First-principles data

monoclinic Ga$_{2}$O$_{3}$, Nb replacing Ga ($\mathrm{Nb_{Ga}}$), Wyckoff site 4i, x = 0.34, y = 0, z = 0.19 by DFT-HSE06 (remark: further charges may be stable) -> emission linewidth at 300 K for hole capture by the +1 charge state 0.69 eV
SrBi$_{2}$O$_{6}$(0001) (P6$_{3}$/mcm), top layer a half layer of Sr, then 3 O, from the bulk band edges by DFT-r2SCAN -> EA 3.84 eV
Hg(NH$_{2}$)Cl (Pmma) by r2SCAN+rVV10 -> vertical distance between the top and bottom atoms of a layer 3.81 angstrom, basal spacing of the crystal 5.08 angstrom, shortest interlayer contact distance d$_{min}$ 2.29 angstrom
AgGa0.733In0.267O2 (R-3m), random alloy by DFT-r2SCAN -> mean nearest-neighbour Ga–O distance 2.01 angstrom, mean nearest-neighbour In–O distance 2.15 angstrom
skutterudite IrP$_{3}$ (Im$\bar{3}$), Si replacing P ($\mathrm{Si_{P}}$) by r2SCAN with HSE06 band edges -> (0/-) thermodynamic transition level above the valence band edge 0.01 eV, (0/-) thermodynamic transition level below the conduction band edge 0.71 eV
SeO$_{2}$(201) (P4$_{2}$/mbc), top layer O, then Se by r2SCAN+rVV10 -> energy of the lowest unoccupied surface state below the CBM 0.20 eV, isotropic part of the surface stress tensor (positive for tension) 0.6 N/m
Cd2SiO4 (Fddd), (001) surface, ending in 2 O over Cd2Si by DFT-r2SCAN -> surface energy σ 0.96 J/m^2
Y$_{2}$RuZn(100) (P4/mmm), top layer 2 Y, then RuZn by DFT-r2SCAN -> E$_{vac}$ − E$_{F}$ 3.20 eV
K$_{7}$O$_{2}$I$_{3}$ (Cmmm) by r2SCAN+rVV10 -> energy above the convex hull 14 meV per atom, crystal binding energy relative to isolated atoms 2.85 eV/atom, density 3.06 g/cm³, E$_{form}$ (SOC) -1.469 eV/atom
ZnTe (F-43m), Ga migration by the vacancy mechanism, zinc-blende, on Zn's site, paired with a vacancy of Zn, charge -1 by DFT-r2SCAN -> energy barrier for three-dimensional migration 1.64 eV, max. E$_{TS}$ over solute jumps 1.64 eV
AlN, B-vacancy pair ($\mathrm{B_{Al}}$–$\mathrm{V_{N}}$) by DFT-HSE06 (remark: B_Al–v_N(-3) can rearrange into a lower defect; B_Al–v_N can rearrange into a lower defect) -> binding energy of the complex ($\mathrm{B_{Al}}^{×}$ + $\mathrm{V_{N}}$′′ + e⁻ ⇌ ($\mathrm{B_{Al}}$-$\mathrm{V_{N}}$)′′′, energy cost of separating the pair) 0.69 eV
monoclinic ZrO2 (P21/c), Sr on Zr's site next to a vacancy of O by DFT-r2SCAN (remark: at or just beyond a band edge in HSE06) -> (2-/3-) thermodynamic transition level above the valence band edge 4.41 eV
MgSnF$_{4}$(111) (P$\bar{1}$), top layer SnF, then F by DFT-r2SCAN -> surface energy σ 0.34 J/m^2
CrFe6Ge (P4/mmm), (101) surface, ending in half a plane of CrGe over 2 Fe by DFT-r2SCAN -> displacement of surface germanium atoms away from the middle of the slab -0.13 angstrom, displacement of surface chromium atoms away from the middle of the slab -0.01 angstrom
NiAs-type CoSe (P63/mmc), (10-10) surface, ending in Se over 2 Co by DFT-r2SCAN -> local moment on the cobalt atoms nearest the surface 1.75 μB
wolframite-type InVO$_{4}$, Sn replacing In ($\mathrm{Sn_{In}}$) by DFT-HSE06 (remark: further charges may be stable) -> (+/0) thermodynamic transition level above the valence band edge 2.22 eV, (+/0) thermodynamic transition level below the conduction band edge 0.82 eV
BaLaAuTeSe$_{2}$ (Cmcm), N replacing Se ($\mathrm{N_{Se}}$), in the growth limit that most favours this defect by r2SCAN+rVV10 with HSE06 band edges (remark: further charges may be stable) -> energy of defect formation with the Fermi level at the gap centre 2.93 eV
AlCr$_{3}$VS$_{8}$(11$\bar{2}$0) (R3m), top layer a half layer of Cr$_{2}$S$_{4}$, then AlCrVS$_{4}$, from the bulk band edges by DFT-HSE06 -> ionization potential (IP) 6.52 eV
Cu$_{2}$HgGeSe$_{2}$S$_{2}$ (C2), Ge-site vacancy ($\mathrm{V_{Ge}}$), in the growth limit that most favours this defect by r2SCAN with HSE06 band edges -> charge-state +2 formation energy (E$_{F}$ at the VB maximum) 2.40 eV, charge-state +1 formation energy (E$_{F}$ at the VB maximum) 2.88 eV, charge-state 0 formation energy (E$_{F}$ at the VB maximum) 2.95 eV
Ca$_{2}$Ta$_{2}$O$_{7}$ (C2/m), Cl replacing O ($\mathrm{Cl_{O}}$), 8j site at (0.23, 0.16, 0.21), most favorable growth conditions for the defect by r2SCAN with HSE06 band edges -> charge-state +1 formation energy (E$_{F}$ at the VB maximum) -2.49 eV, charge-state 0 formation energy (E$_{F}$ at the VB maximum) 1.82 eV, charge-state -1 formation energy (E$_{F}$ at the VB maximum) 7.19 eV
YWB$_{4}$(010) (Pbam), top layer B, then B and Y, from the bulk band edges by DFT-r2SCAN -> EA 4.16 eV
BeGeAs2 (I-42d), As on Ge's site, in the growth that favours it most by r2SCAN with HSE06 band edges -> charge-state +1 formation energy (E$_{F}$ at the VB maximum) 0.19 eV, charge-state 0 formation energy (E$_{F}$ at the VB maximum) 0.94 eV
V$_{2}$O$_{5}$ (C2/m), Ni replacing vanadium ($\mathrm{Ni_{V}}$) by DFT-HSE06 (remark: further charges may be stable) -> (3+/2+) thermodynamic transition level above the valence band edge 0.34 eV, (3+/2+) thermodynamic transition level below the conduction band edge 2.80 eV, (2+/+) thermodynamic transition level above the valence band edge 2.05 eV, (2+/+) thermodynamic transition level below the conduction band edge 1.09 eV, (+/-) thermodynamic transition level above the valence band edge 2.11 eV, (+/-) thermodynamic transition level below the conduction band edge 1.03 eV
TiO$_{2}$-II, Ti interstitial ($\mathrm{Ti_{i}}$) by r2SCAN with HSE06 band edges (remark: further charges may be stable) -> (4+/3+) thermodynamic transition level above the valence band edge 3.03 eV, (4+/3+) thermodynamic transition level below the conduction band edge 1.17 eV, (3+/2+) thermodynamic transition level above the valence band edge 3.13 eV, (3+/2+) thermodynamic transition level below the conduction band edge 1.06 eV, (2+/+) thermodynamic transition level above the valence band edge 3.47 eV, (2+/+) thermodynamic transition level below the conduction band edge 0.73 eV
Na14Cd2O9 (P-3), interstitial Na, in the growth that favours it most by r2SCAN with HSE06 band edges -> energy of defect formation with the Fermi level at the gap centre -0.50 eV
monoclinic HfO$_{2}$, C-Zr pair ($\mathrm{C_{O}}$–$\mathrm{Zr_{Hf}}$) by DFT-HSE06 -> net magnetic moment of the defect with charge +4 0 μB, net magnetic moment of the defect with charge +3 1 μB, net magnetic moment of the defect with charge +1 1 μB, net magnetic moment of the defect with charge -2 0 μB
PNF$_{2}$ (Cmc2$_{1}$), S replacing F ($\mathrm{S_{F}}$) by r2SCAN+rVV10 with HSE06 band edges -> number of unpaired electrons (q = +1) 0.00, number of unpaired electrons (q = 0) 1, number of unpaired electrons (q = -1) 0.00
CaCrO3 (Pnma), (010) surface, ending in O over Cr, from the bulk band edges by r2SCAN+U -> ionization potential (IP) 5.92 eV
EuHg (Pm-3m), (110) surface, ending in EuHg over EuHg by DFT-r2SCAN -> isotropic part of the surface stress tensor (positive for tension) 0.3 N/m
GaAl$_{7}$O$_{12}$ (R$\bar{3}$), Mg replacing Ga ($\mathrm{Mg_{Ga}}$) by r2SCAN with HSE06 band edges (remark: further charges may be stable) -> (0/-) thermodynamic transition level above the valence band edge 1.52 eV, (0/-) thermodynamic transition level below the conduction band edge 5.88 eV
double perovskite Sr$_{2}$CaTeO$_{6}$ by DFT-r2SCAN -> formation energy per atom -2.62 eV/atom
CdI2-type HfS$_{2}$, S interstitial ($\mathrm{S_{i}}$) by r2SCAN+rVV10 with HSE06 band edges -> (0/2-) thermodynamic transition level above the valence band edge 1.82 eV, (0/2-) thermodynamic transition level below the conduction band edge 0.03 eV